First-principles data

- rhombohedral In₂Al₅N₆As (space group R3m): PBEsol reflectivity at 589 nm 15.84 %, refractive index at 589 nm 2.138, extinction coefficient at 589 nm 0.561, refractive index at 193 nm 2.156, extinction coefficient at 193 nm 1.623
- rhombohedral W₄SO₇ (space group R3): r²SCAN reflectivity at 589 nm 54.43 %, refractive index at 589 nm 1.929, extinction coefficient at 589 nm 2.890, refractive index at 193 nm 2.133, extinction coefficient at 193 nm 1.370
- tetragonal ordered Zr₀.₅Ti₀.₅PtPd₂ (space group P4/mmm): WC reflectivity at 589 nm 63.95 %, refractive index at 589 nm 5.151, extinction coefficient at 589 nm 4.396, refractive index at 193 nm 1.144, extinction coefficient at 193 nm 1.950
- tetragonal TaW₅Mo₄ (space group P4/mmm): PBEsol reflectivity at 589 nm 57.97 %, refractive index at 193 nm 1.079
- cubic GeSiO₃ (space group Pm3̄m), in the unit cell of GeTiO₃: HSE06+BSE reflectivity at 589 nm 21.69 %, refractive index at 589 nm 2.743
- In2B3N3P2 (space group I-4m2): r²SCAN reflectivity at 589 nm 59.47 %, refractive index at 193 nm 1.474, extinction coefficient at 193 nm 1.610
- orthorhombic HfZr₂PtAu₂Al₃ (space group Amm2): OFR2 reflectivity at 589 nm 51.99 %, refractive index at 589 nm 3.541, extinction coefficient at 589 nm 2.981, refractive index at 193 nm 1.917, extinction coefficient at 193 nm 2.237
- tetragonal Cu₃BiSe₄ (space group I4̄2m): PBEsol reflectivity at 589 nm 30.89 %, refractive index at 589 nm 2.846, extinction coefficient at 589 nm 1.296, refractive index at 193 nm 1.637, extinction coefficient at 193 nm 2.179
- cubic NiPt₃Si₈ (space group Pm3̄m), (110) biaxial strain, ε = +2.4%: WC reflectivity at 589 nm 43.74 %, refractive index at 193 nm 2.174, extinction coefficient at 193 nm 2.340
- tetragonal Lu₂FeIn (space group P4/mmm), in the unit cell of Sc₂FeIn: r²SCAN reflectivity at 589 nm 45.51 %, refractive index at 589 nm 3.172, extinction coefficient at 589 nm 2.425, refractive index at 193 nm 1.405, extinction coefficient at 193 nm 2.143
- tetragonal NbRh₂Zn (space group I4/mmm), +1.8% shear, axes [001] and [110]: r²SCAN reflectivity at 589 nm 54.49 %, refractive index at 589 nm 4.704, extinction coefficient at 589 nm 2.969, refractive index at 193 nm 1.144, extinction coefficient at 193 nm 2.455
- monoclinic Zr₂S₃ (space group C2/m), ε_[100] = -2.25%, uniaxial: TM reflectivity at 589 nm 27.83 %, refractive index at 589 nm 1.678, extinction coefficient at 589 nm 1.459, refractive index at 193 nm 2.226, extinction coefficient at 193 nm 1.921
- Pt5NiAu4 (space group P4/mmm): r²SCAN reflectivity at 589 nm 68.76 %, refractive index at 193 nm 1.572, extinction coefficient at 193 nm 1.464
- tetragonal YPtPO (space group P4/nmm), in the unit cell of LaPtPO: PBEsol reflectivity at 589 nm 26.40 %, refractive index at 589 nm 3.054, extinction coefficient at 589 nm 0.403, refractive index at 193 nm 2.137, extinction coefficient at 193 nm 1.486
- Ga4NP3 (space group P3m1), +2% uniaxial strain along [1-100], other dimensions held: r²SCAN reflectivity at 589 nm 27.87 %, refractive index at 589 nm 3.224, extinction coefficient at 589 nm 0.193, refractive index at 193 nm 1.863, extinction coefficient at 193 nm 2.760
- hexagonal CaAuBi (space group P6₃mc): MS-PBEl reflectivity at 589 nm 53.74 %, refractive index at 589 nm 4.536, extinction coefficient at 589 nm 2.928, refractive index at 193 nm 1.203, extinction coefficient at 193 nm 2.014
- MnP-type PdSn: r²SCAN reflectivity at 589 nm 59.84 %, refractive index at 589 nm 3.091, extinction coefficient at 589 nm 3.749, refractive index at 193 nm 1.172, extinction coefficient at 193 nm 1.931
- monoclinic La₄NiPt₃Sn₂ (space group Cm), (010) biaxial strain, ε = +2%: r²SCAN reflectivity at 589 nm 50.31 %, refractive index at 589 nm 3.002, extinction coefficient at 589 nm 2.855, refractive index at 193 nm 1.185, extinction coefficient at 193 nm 2.102
- cubic lead hafnium oxide (space group Pm3̄m): G0W0+BSE (remark: doubtful: the result may have an error that comes from the set-up or the analysis) reflectivity at 589 nm 22.97 %, refractive index at 589 nm 2.841
- tetragonal Ti₂Zr₂O (space group P4/mmm): r²SCAN reflectivity at 589 nm 59.26 %, refractive index at 589 nm 3.258, extinction coefficient at 589 nm 3.722, refractive index at 193 nm 1.007, extinction coefficient at 193 nm 1.846
- orthorhombic In₅Sb₃S₃ (space group Pmm2), in the unit cell of In₅As₃S₃: r²SCAN reflectivity at 589 nm 31.66 %, refractive index at 589 nm 3.524, extinction coefficient at 589 nm 0.398, refractive index at 193 nm 1.254, extinction coefficient at 193 nm 2.164
- Co2Al3 (space group I4/mmm): PBEsol reflectivity at 589 nm 49.88 %, refractive index at 589 nm 3.575, extinction coefficient at 589 nm 2.757, refractive index at 193 nm 1.372, extinction coefficient at 193 nm 2.465
- PdPt3Ge8 (space group Pm-3m), on the lattice of PdPt3Sn8: r²SCAN reflectivity at 589 nm 70.55 %, extinction coefficient at 589 nm 4.145, extinction coefficient at 193 nm 2.096
- 2H-tungsten(IV) telluride, ε_[112̄0] = +1.5%, uniaxial: r2SCAN+rVV10 reflectivity at 589 nm 42.97 %, refractive index at 589 nm 4.484, extinction coefficient at 589 nm 1.172, refractive index at 193 nm 1.417, extinction coefficient at 193 nm 2.078